Simulation summary

NbCo2Zn [Fm-3m]
functional: r²SCAN
absorption of a small sphere in water (400 to 700 nm): 8.2 μm²/μm³
absorption of a small sphere in water (700 to 1350 nm): 3.3 μm²/μm³

CaIn2SnBi2 [Pmc21]
functional: r2SCAN+rVV10
absorption of a small sphere in water (400 to 700 nm): 11 μm²/μm³
absorption of a small sphere in water (700 to 1350 nm): 3.0 μm²/μm³

MnVS4 [C2/m]
functional: r2SCAN+rVV10
absorption of a small sphere in water (400 to 700 nm): 14 μm²/μm³
absorption of a small sphere in water (700 to 1350 nm): 5.7 μm²/μm³

HfNbMo [Imma]
functional: r²SCAN
absorption of a small sphere in water (400 to 700 nm): 9.7 μm²/μm³
absorption of a small sphere in water (700 to 1350 nm): 3.7 μm²/μm³

Nb4Rh5Zn [P4/mmm]
functional: r²SCAN
absorption of a small sphere in water (400 to 700 nm): 11 μm²/μm³
absorption of a small sphere in water (700 to 1350 nm): 4.8 μm²/μm³

La2Pt3AuAs4 [P-4m2]
functional: r²SCAN
absorption of a small sphere in water (400 to 700 nm): 15 μm²/μm³
absorption of a small sphere in water (700 to 1350 nm): 7.0 μm²/μm³

Sc5Cu4In [P4/mmm]
functional: r²SCAN
absorption of a small sphere in water (400 to 700 nm): 21 μm²/μm³
absorption of a small sphere in water (700 to 1350 nm): 9.9 μm²/μm³

Sr2IrZn [R3m]
functional: r2SCAN+rVV10
absorption of a small sphere in water (400 to 700 nm): 27 μm²/μm³
absorption of a small sphere in water (700 to 1350 nm): 10 μm²/μm³

SrAg2ZnAl [Imm2]
functional: r²SCAN
absorption of a small sphere in water (400 to 700 nm): 25 μm²/μm³
absorption of a small sphere in water (700 to 1350 nm): 4.0 μm²/μm³

Ta3W2Mo3 [Pmmm]
functional: r²SCAN
absorption of a small sphere in water (400 to 700 nm): 12 μm²/μm³
absorption of a small sphere in water (700 to 1350 nm): 4.1 μm²/μm³

Ti2Ni2In [P42/mnm]
functional: r²SCAN
absorption of a small sphere in water (400 to 700 nm): 13 μm²/μm³
absorption of a small sphere in water (700 to 1350 nm): 3.9 μm²/μm³

BaAuGe2 [Cmcm]
functional: r²SCAN
absorption of a small sphere in water (400 to 700 nm): 16 μm²/μm³
absorption of a small sphere in water (700 to 1350 nm): 5.3 μm²/μm³

Cu6ScO8Cl [Fm-3m]
functional: r²SCAN
absorption of a small sphere in water (400 to 700 nm): 17 μm²/μm³
absorption of a small sphere in water (700 to 1350 nm): 7.7 μm²/μm³

Sm5Si3C [P63/mcm]
functional: r²SCAN
absorption of a small sphere in water (400 to 700 nm): 16 μm²/μm³
absorption of a small sphere in water (700 to 1350 nm): 6.6 μm²/μm³

Zn5Ga3 [I-4m2]
functional: r²SCAN
absorption of a small sphere in water (400 to 700 nm): 4.1 μm²/μm³
absorption of a small sphere in water (700 to 1350 nm): 0.78 μm²/μm³

Ca2Rh4Ga3Ge [P-4m2]
functional: r²SCAN
absorption of a small sphere in water (400 to 700 nm): 22 μm²/μm³
absorption of a small sphere in water (700 to 1350 nm): 5.3 μm²/μm³

CoPdAs [P4/nmm]
functional: r²SCAN
absorption of a small sphere in water (400 to 700 nm): 15 μm²/μm³
absorption of a small sphere in water (700 to 1350 nm): 4.8 μm²/μm³

Sc4SiTe3 [I4/mmm]
functional: r²SCAN
absorption of a small sphere in water (400 to 700 nm): 15 μm²/μm³
absorption of a small sphere in water (700 to 1350 nm): 10 μm²/μm³

Pt3CuZn [C2/c]
functional: r²SCAN
absorption of a small sphere in water (400 to 700 nm): 16 μm²/μm³
absorption of a small sphere in water (700 to 1350 nm): 4.0 μm²/μm³

Ti6ZnC4 [Cmcm]
functional: r²SCAN
absorption of a small sphere in water (400 to 700 nm): 13 μm²/μm³
absorption of a small sphere in water (700 to 1350 nm): 6.2 μm²/μm³

Mg4Rh3Pt [I4/mmm]
functional: r²SCAN
absorption of a small sphere in water (400 to 700 nm): 24 μm²/μm³
absorption of a small sphere in water (700 to 1350 nm): 5.7 μm²/μm³

La2Ni2Al [Cmmm]
functional: r²SCAN
absorption of a small sphere in water (400 to 700 nm): 16 μm²/μm³
absorption of a small sphere in water (700 to 1350 nm): 5.0 μm²/μm³

ordered Ta2.5Nb2.5Ir [C2/m]
functional: r²SCAN
absorption of a small sphere in water (400 to 700 nm): 12 μm²/μm³
absorption of a small sphere in water (700 to 1350 nm): 3.2 μm²/μm³

Ca2In6Sn [P-3m1]
functional: r²SCAN
absorption of a small sphere in water (400 to 700 nm): 12 μm²/μm³
absorption of a small sphere in water (700 to 1350 nm): 2.9 μm²/μm³

Rb8PaO6 [R-3]
functional: r2SCAN+rVV10
absorption of a small sphere in water (400 to 700 nm): 6.5 μm²/μm³
absorption of a small sphere in water (700 to 1350 nm): 1.5 μm²/μm³

Zr2Ni2Zn3 [C2/m]
functional: r²SCAN
absorption of a small sphere in water (400 to 700 nm): 17 μm²/μm³
absorption of a small sphere in water (700 to 1350 nm): 4.3 μm²/μm³

Sn2AsTe [R-3m]
functional: r2SCAN+rVV10
absorption of a small sphere in water (400 to 700 nm): 7.8 μm²/μm³
absorption of a small sphere in water (700 to 1350 nm): 3.4 μm²/μm³

Ca4Mg3Ir2 [C2/m]
functional: r²SCAN
absorption of a small sphere in water (400 to 700 nm): 29 μm²/μm³
absorption of a small sphere in water (700 to 1350 nm): 6.7 μm²/μm³

AgAuNb2Se4 [P-3m1]
functional: r²SCAN
absorption of a small sphere in water (400 to 700 nm): 8.7 μm²/μm³
absorption of a small sphere in water (700 to 1350 nm): 4.2 μm²/μm³

CaSc3Pt4 [P4/mmm]
functional: r²SCAN
absorption of a small sphere in water (400 to 700 nm): 35 μm²/μm³
absorption of a small sphere in water (700 to 1350 nm): 4.5 μm²/μm³

CmCuZnP2 [P3m1]
functional: r²SCAN
absorption of a small sphere in water (400 to 700 nm): 9.5 μm²/μm³
absorption of a small sphere in water (700 to 1350 nm): 2.5 μm²/μm³

Zr2RhSi [Pmc21]
functional: r²SCAN
absorption of a small sphere in water (400 to 700 nm): 14 μm²/μm³
absorption of a small sphere in water (700 to 1350 nm): 4.0 μm²/μm³